DFT results

Task: estimate the rVV10 result for Te<sub>8</sub>TiZr<sub>3</sub> (R-3m).
Answer: mean atomic volume 31.5 A^3/atom

Q: What does DFT-HSE06 give for CScY (P2/m) (+2.4% [010] uniaxial strain)?
A: The mean atomic volume is 20.6 A^3/atom.

Q: What does SCAN+rVV10 give for As<sub>4</sub>Ga<sub>3</sub>In<sub>2</sub>P (I-4m2)?
A: The mean atomic volume is 24.2 A^3/atom.

Q: What does DFT-PBEsol give for C<sub>3</sub>VZr<sub>2</sub> (I4/mmm) (fixed Zr<sub>2</sub>TiC<sub>3</sub> cell)?
A: The electronic density of states near the Fermi level (within about 0.2 eV) is 0.411 states/eV per atom, the direction-averaged ω<sub>p</sub> is 4.186 eV, the ω<sub>p</sub> (basal plane) is 4.015 eV, the c-axis unscreened plasma energy is 4.511 eV, the direction-averaged ρλ is 12.81 10⁻¹⁶ Ω m² and the ρλ figure of merit for basal-plane transport is 13.30 10⁻¹⁶ Ω m².

Task: estimate the DFT-HSE06 result for S<sub>4</sub>Se<sub>2</sub>Ti<sub>3</sub> (Cm) (remark: doubtful).
Answer: calculated VBM–CBM gap 0.24 eV

Task: estimate the DFT-PBEsol result for GaAl7P8 (P3m1).
Answer: zero-frequency electronic refractive index (directional average) 2.941

Task: estimate the DFT-r2SCAN result for Au2Al2Se3S (P1).
Answer: mean atomic volume 21.2 A^3/atom

Task: estimate the PET-OMAD-S (machine-learned potential) result for LuCd2 (P6/mmm).
Answer: mean atomic volume 22.4 A^3/atom

Q: What does DFT-r2SCAN give for CdMnS<sub>2</sub> (Pmm2) (remark: not the ground state)?
A: The lowest ω<sub>opt</sub>(Γ) (< 0 if imaginary) is 38.50 cm^-1.

Q: What does DFT-PBEsol give for Co<sub>3</sub>NPd (Pm-3m)?
A: The bulk elastic modulus is 245 GPa.

Q: What does DFT-r2SCAN give for Ge<sub>4</sub>Hf<sub>3</sub>V<sub>4</sub>Zr (I4mm)?
A: The formation enthalpy is -0.71 eV atom⁻¹.

Task: estimate the HSE12 result for CaCu<sub>2</sub>ScSi<sub>2</sub> (P-3m1) (fixed CaScCu<sub>2</sub>Ga<sub>2</sub> cell).
Answer: electronic density of states near the Fermi level (within about 0.2 eV) 0.225 states/eV per atom

Q: What does r2SCAN+rVV10 give for Hf<sub>2</sub>S<sub>3</sub>Se<sub>3</sub>V (P3m1)?
A: The magnetic moment per atom is 0.12 μ_B/atom.

Task: estimate the MACE-MPA-0 (machine-learned potential) result for NiAs-type niobium(II) sulfide (+2% strain along the [1-100] axis, no transverse cell relaxation).
Answer: lowest ω<sub>opt</sub>(Γ) (< 0 if imaginary) 112.7 cm^-1

Task: estimate the PET-MAD-S 1.6 (machine-learned potential) result for N<sub>2</sub>Ti<sub>3</sub> (R3m) (remark: without LO-TO splitting).
Answer: highest Γ-point phonon frequency 626 cm^-1

Task: estimate the DFT-HSE06 result for O<sub>8</sub>ScSi<sub>2</sub>Ta (I-4).
Answer: calculated lowest direct bandgap 5.307 eV